{"formula": "the gas-phase dissociation PH2(hmds)⁺ → PH2⁺ + hmds", "case": "hmds: bis(trimethylsilyl)amido", "xc": "ωB97M-V//ωB97X-D3(BJ)", "remark": "not checked against measurements", "E_diss at 0 K [eV]": 5.57}
{"formula": "amorphous Al3O3N", "case": "reaction Al-O + HBr → Al-Br + H-O of one molecule with one Al-O bond, at one 1.79 Å bond picked as typical, with the attacked Al bonded to 2 O and 2 N, and the leaving O to 3 Al at angles of 119° and 139° to the bond", "xc": "r2SCAN+rVV10", "remark": "this method missed its lab check on reaction energies; a learned potential made the glass; other bonds change too; the search is unsure in glasses with a metal; the molecule falls apart with no barrier; includes a lasting rearrangement of the glass", "ΔEr with respect to the isolated gas molecule and the empty glass host (exothermic if < 0) [eV]": 3.79}
{"formula": "Mg- and Nb-codoped o-HfO2 (Pca2₁), Mg at 3.12% and Nb at 6.25% of the cation sublattice", "case": "stress-free, one quasi-random Hf29Nb2MgO64 cell, single domain, axis 1 the long one and 3 along the polarization as counted from fluorite", "xc": "PBEsol", "remark": "not checked against measurements", "d33 [pm/V]": -2.0, "d31 [pm/V]": -3.3, "d32 [pm/V]": -1.9, "d15 [pm/V]": -2.9, "d24 [pm/V]": 8.0, "d33,f with in-plane substrate clamping, along c [pm/V]": -3.54}
{"formula": "MoN", "sg": "Pnma", "case": "Cd migration by the vacancy mechanism, on Mo's site, paired with a vacancy of Mo, axes b < c < a, rich limits set by the pure elements or spontaneous vacancies, ignoring other compounds", "xc": "RPBE on r2SCAN geometries", "remark": "the same calculation in r2SCAN missed its lab check; the perfect host can distort, which makes this less sure; a structure wasn't relaxed in its final electronic state; diffusion in real samples may be far faster", "diffusion activation energy at the equilibrium vacancy concentration under Mo-rich conditions [eV]": 2.85, "diffusion activation energy at the equilibrium vacancy concentration under N-rich conditions [eV]": 2.41}
{"formula": "initially clean ZrN(100) after O-for-N substitution at 4.8 nm⁻²", "case": "0.84 nm² cell", "xc": "r2SCAN+rVV10", "remark": "from a provisional projection", "mean ICOHP per O-Zr bond, added O with 5 Zr neighbors [eV]": -2.53, "mean O-Zr bond order (ICOBI) for added O bonded to 5 Zr": 0.33}
{"formula": "B-Nb2O5", "sg": "C2/c", "case": "Re on Nb's site", "xc": "r2SCAN", "remark": "the spin is unsure", "number of unpaired electrons (q = +2)": 0.0, "number of unpaired electrons (q = +1)": 1, "number of unpaired electrons (q = 0)": 2, "number of unpaired electrons (q = -1)": 3, "number of unpaired electrons (q = -2)": 0.0, "number of unpaired electrons (q = -3)": 1}
{"formula": "monoclinic ZrO2", "sg": "P21/c", "case": "Ru on Zr's site, charge -3, spin 1/2, about C1 symmetry, nucleus: Zr with 7 O at 1.98 to 2.30 Å, 3.65 Å from the atom with the most spin", "xc": "r2SCAN on HSE06 geometries", "remark": "this charge is never the stable one", "net unpaired spin inside the atomic Voronoi polyhedron [electrons]": 0.009}
{"formula": "second intermediate in the aqueous cleavage of the Si-N bond of SiH(OH)2-NHSiH3 (a cluster model of silicon nitride) by F⁻ with NH4⁺", "case": "3 further explicit waters, etchant at 1 mol/L, its parts already together, associative path; at this point: adduct", "xc": "B3LYP-D4/C-PCM", "interatomic distance r(Si-N) for the bond to the departing group [angstrom]": 2.057, "Si–F distance to the incoming group [angstrom]": 1.700, "angle between the newly formed bond and the leaving-group bond [deg]": 177}
{"formula": "monoclinic HfO2", "case": "(Sc_Hf–Cu_i) defect complex, net spin 0 μB at charge +2 and 1 μB at charge +1", "xc": "r2SCAN", "remark": "from an extrapolated curve; such barriers missed their lab check, and real ones can be far lower", "classical thermal barrier for electron capture from the 1D configuration-coordinate model, starting charge state +2 [eV]": 2.20}
{"formula": "amorphous InGaZnO4 with 6.9 OH per nm²", "case": "band of the W-F stretch of F bonded to W (the 2nd highest in wavenumber of 3 such; one mode per cell) at the reacting site before the step O-WF5* + H2O → O-WF4(OH)* + HF (earlier: WF6 binds at O-H and loses F as HF), 1.2 nm² cell", "xc": "r2SCAN+rVV10", "remark": "such values missed their lab check in r2SCAN+rVV10; one small patch, and a learned potential made the glass", "harmonic frequency [1/cm]": 622, "harmonic band position after H → D exchange [1/cm]": 620}
{"formula": "anatase TiO2", "case": "(F_O–Y_Ti) defect complex, charge +1, spin 1/2, about C2v symmetry, nucleus: F with 2 Ti at 2.16 to 2.18 Å and 1 Y at 2.22 Å, part of the defect, 4.55 Å from the atom with the most spin", "xc": "DD-PBE0 on HSE06 geometries", "remark": "a lower, rearranged state exists", "Fermi contact hyperfine constant for ¹⁹F [MHz]": -3.62, "anisotropic ¹⁹F hyperfine constant b (A∥ = a + 2b) [MHz]": -0.10, "net unpaired spin inside the atomic Voronoi polyhedron [electrons]": -0.001}
{"formula": "N1 Nb2", "sg": "P-31m, No. 162", "case": "O_i defect, under 1 bar each of H2O and H2, if no compound forms", "xc": "RPBE on rescaled r2SCAN geometries", "remark": "not checked against measurements", "log₁₀ solubility of O (O/host atomic ratio) at 100 °C": -7.2, "log₁₀ solubility of O (O/host atomic ratio) at 400 °C": -5.2, "log₁₀ solubility of O (O/host atomic ratio) at 800 °C": -4.1}
{"formula": "the reaction RuOF4* → RuOF3* + F* on Ru(0001) precovered with 7.9 NH per nm²", "case": "1.02 nm² cell", "xc": "harmonic transition-state theory on optB88-vdW//rev-vdW-DF2", "remark": "the same calculation in rev-vdW-DF2 missed its lab check on clean surfaces' barriers; the barrier may be too high, as the path starts above the reactants' lowest state; the layer rearranges into a higher form than its reference, and a lower one may exist; may be too fast, as any rise to the separated fragments isn't counted", "log10 of the probability of reaction per impinging gas molecule at 300 °C, provided the layer does not block it": 0.0}
{"formula": "cubic In2O3", "case": "Os_In defect, charge +2, spin 3/2, on the In site with 6 O at a mean 2.18 Å, about S6 symmetry, nucleus: In with 6 O at 2.11 to 2.24 Å, 3.86 Å from the atom with the most spin, mean of 6 alike", "xc": "HSE06", "remark": "the isotropic part lacks core polarization", "smallest-magnitude principal component of the indium-115 hyperfine interaction [MHz]": 8.24, "principal ¹¹⁵In hyperfine coupling constant of intermediate magnitude [MHz]": 8.29, "principal ¹¹⁵In hyperfine coupling constant of largest magnitude [MHz]": 10.6}
{"formula": "SiO2 on biaxially strained Si0.75Ge0.25(001) (in-plane lattice constant of Si)", "case": "Si dangling bond (backed by two Si and one Ge, a centre of the Pb family) near the interface, 0.9 Å into the Si0.75Ge0.25 from interface 1, total charge +1, reaction: Si-H → H in one of that atom's back bonds", "xc": "r2SCAN", "remark": "one path at one site in one model; a carrier stays in the bands, so the reacting atoms have another charge; the same calculation in HSE06 missed its lab check", "forward reaction barrier [eV]": 1.64, "activation energy for the reverse reaction, Ea,r [eV]": 0.04, "reaction energy [eV]": 1.59}
{"formula": "CHCF adsorbed on Ir(100)", "xc": "optB88-vdW//rev-vdW-DF2", "remark": "the same calculation in rev-vdW-DF2 missed its lab check", "energy of adsorption (negative = exothermic) [eV]": -4.30, "reaction energy to form it from the gases CH4, HF and H2 [eV]": 1.55}
{"formula": "monoclinic P21/c HfO2 co-doped with Sr (3.12%) and Mo (3.12%) on the cation sublattice", "case": "stress-free, one quasi-random Hf30SrMoO64 cell", "xc": "r2SCAN", "remark": "not checked against measurements", "average high-frequency dielectric constant ε∞": 4.67}
{"formula": "elementary step AlH3(N(CH3)3)(ads) → AlH3(ads) + N(CH3)3(ads) on Mo(110) bearing a Br precoverage of 5.3 nm⁻²", "case": "1.12 nm² cell", "xc": "harmonic transition-state theory on RPBE//rev-vdW-DF2", "remark": "the layer rearranges into a higher form than its reference, and a lower one may exist; only an estimate, as no saddle converged; may be too fast, as any rise to the separated fragments isn't counted", "log10 of the probability of reaction per impinging gas molecule at 300 °C, provided the layer does not block it": -1.4}
{"formula": "luzonite Ga0.75Al0.25As", "case": "P_Al defect, an ordered alloy", "xc": "HSE06", "remark": "a charge may not be stable", "emission bandwidth at 300 K for electron capture by a center of charge +2 [eV]": 0.24}
{"formula": "Ni atom dissolved interstitially in amorphous MgAl2O4", "case": "charge +1, mean over cells", "xc": "r2SCAN+rVV10 on r2SCAN geometries", "remark": "not checked against measurements; a learned potential made the glass", "barrier to diffuse 10 Å from its lowest-energy site [eV]": 1.77}
{"formula": "α-cristobalite SiO2(101) with 4.9 single silanols per nm²", "case": "C atom (in C4H12N2P; bonded to 3 H and N; one of 4 alike) of the adsorbed product of the step O-H* + P(NMe2)3 → O-P(NMe2)2* + HNMe2, coverage 0.61 per nm²", "xc": "r2SCAN ΔSCF on r2SCAN+rVV10 geometries", "remark": "its lab check passed, but had no case like this; the product may have lower forms", "C 1s core ionization energy (relative to the vacuum level of the surface with no adsorbate, calibrated using one experimental peak) [eV]": 291.53}
{"formula": "ordered Hf0.5Zr0.5O2", "sg": "Pc, No. 7", "case": "(F_O–Y_Zr) defect complex, polar orthorhombic phase, Hf and Zr in alternate (001) planes, charge +1, spin 1/2, on the O site with 1 Hf and 2 Zr at a mean 2.11 Å, about C1 symmetry, nucleus: O with 2 Hf at 2.12 to 2.17 Å, 1 Y at 2.37 Å and 1 O at 2.39 Å, with the most spin", "xc": "HSE06", "remark": "a lower, rearranged state exists", "¹⁷O A-tensor eigenvalue of smallest magnitude [MHz]": 52.8, "¹⁷O HFC principal value Aii (second largest in magnitude) [MHz]": 54.1, "¹⁷O A-tensor eigenvalue of largest magnitude [MHz]": -259, "core correction A1c to the ¹⁷O Fermi-contact hyperfine coupling [MHz]": 89.1}
{"formula": "atomic O adsorbate on the Al termination of RuAl(100) after preadsorption of CO to a surface density of 11.2 per nm²", "case": "1.07 nm² cell", "xc": "rev-vdW-DF2", "remark": "the layer rearranges into a higher form than its reference, and a lower one may exist", "q_ads (Bader) [e]": -1.48, "work function shift upon adsorption [eV]": -0.04, "highest harmonic vibrational frequency of the adsorbate [1/cm]": 510}
{"formula": "HF2⁻-induced splitting of Si(OH)3-Ge(SiH3)3 (SiGe model cluster) at its Si–Ge bond under aqueous conditions", "case": "3 further explicit waters, etchant at 1 mol/L, associative path", "xc": "PBE0-D3(BJ)/SMD//B3LYP-D4", "remark": "this method missed its lab check; ωB97M-V's barriers for Ge and SiGe are far above those from measured etch rates", "free energy of activation ΔG_act (25 °C, max. rise from reactants or any prior minimum) [kJ/mol]": 51.7, "log10 of the pseudo-first-order Eyring rate constant per bond in s⁻¹ at 25 °C and 1 mol/L etchant": 3.7}
{"formula": "ordered Ga0.75Al0.25P", "sg": "P-43m, No. 215", "case": "Ag_i defect, an ordered alloy", "xc": "HSE06", "remark": "a lower state may be missing; this method missed its lab check", "most positive stable charge state [e]": 1, "minimum stable charge state [e]": -1}
{"formula": "diamond cubic Si", "sg": "Fd-3m, No. 227", "case": "Be_i defect, charge +1, spin 1/2, about D3d symmetry, nucleus: Si with 4 Si at 2.35 to 2.37 Å, 4.47 Å from the atom with the most spin, mean of 6 alike", "xc": "HSE06", "remark": "the isotropic part lacks core polarization", "²⁹Si isotropic hyperfine coupling constant [MHz]": -19.9, "anisotropic part b of the silicon-29 hyperfine interaction (where A∥ = a + 2b) [MHz]": 0.39}
{"formula": "dimerized Si0.5Ge0.5(100)-(2×1) with all dimer atoms singly capped by hydrogen", "case": "etch step H2O2(g) → H2O (near the surface, with no covalent bond to it) + O (on a further Ge and its neighbour Si), with the surface's Ge-Si parted (the first reaction of H2O2 near the Si-Si back bond of (*GeH)(*Si)2SiH), near the site: one Si that starts bonded to Si at 2.35, Ge at 2.38, Ge at 2.40 and Ge at 2.41 Å, 1.22 nm² cell", "xc": "r2SCAN+rVV10", "remark": "one random arrangement of the alloy", "outward supercell dipole with surface-bound products minus that of the starting surface [e Å]": -0.38}
{"formula": "gas-phase reaction Zr(CH3O)Cl3 + CH3OH → Zr(CH3O)2Cl2 + HCl", "xc": "ωB97M-V//ωB97X-D3(BJ)", "remark": "this method missed its lab check on transition metals' reaction enthalpies", "ΔrH(298 K) [kJ/mol]": 7.0, "free enthalpy of reaction ΔrG at 100 °C and 1 bar [kJ/mol]": 10.9, "free enthalpy of reaction ΔrG at 200 °C and 1 bar [kJ/mol]": 12.6, "free enthalpy of reaction ΔrG at 300 °C and 1 bar [kJ/mol]": 14.3, "free enthalpy of reaction ΔrG at 400 °C and 1 bar [kJ/mol]": 16.0}
{"formula": "tetragonal BaTiO3", "case": "Sc_Ba defect, with the pure elements as reservoirs", "xc": "HSE06", "remark": "the perfect host is probably unstable at 0 K; a hybrid suits this metal reservoir poorly; not checked against measurements", "E_form (EF at midgap) [eV]": -1.33, "favored charge state for the Fermi level at the gap center [e]": 1, "formation energy in the +1 charge state with the Fermi level at the valence band maximum [eV]": -3.00}
{"formula": "O interstitial near the amorphous HfO2/amorphous Al2O3 interface", "case": "0.1 Å into the amorphous Al2O3 from interface 2, bonded to 1 Al + 2 Hf + 1 O at charge 0, bonded to 1 Al + 2 Hf at charge -2", "xc": "r2SCAN", "remark": "one site in one model; not converged with the cell's size; the same calculation in HSE06 missed its lab check", "0/-2 trap level above the valence band edge of amorphous HfO2 [eV]": 0.90}
{"formula": "adsorbed Si2Cl6 on Me-amd-precovered (1.9 nm⁻²) Ni/Si-terminated NiSi(111)", "case": "1.54 nm² cell, Me-amd: N,N'-dimethylacetamidinate", "xc": "RPBE//rev-vdW-DF2", "remark": "the same calculation in rev-vdW-DF2 missed its lab check on clean surfaces; the search may have missed a lower arrangement of the layer", "energy of adsorption (negative = exothermic) [eV]": 0.61}
{"formula": "gas-phase oxidative addition Rh(EtCp)(CO) + SiH2Cl2 → RhH(SiHCl2)(EtCp)(CO)", "xc": "ωB97M-V//ωB97X-D3(BJ)", "remark": "this method missed its lab check on transition metals' reaction enthalpies", "ΔrH(298 K) [kJ/mol]": -229.3, "free enthalpy of reaction ΔrG at 100 °C and 1 bar [kJ/mol]": -157.3, "free enthalpy of reaction ΔrG at 200 °C and 1 bar [kJ/mol]": -137.1, "free enthalpy of reaction ΔrG at 300 °C and 1 bar [kJ/mol]": -116.9, "free enthalpy of reaction ΔrG at 400 °C and 1 bar [kJ/mol]": -96.7}